compound; space group; theory; average Bader volume of Eu [Å^3]; average Bader volume of Al [Å^3]; average Bader volume of Si [Å^3]
EuAl2Si2; P-3m1; r²SCAN; 20.2; 8.7; 34.8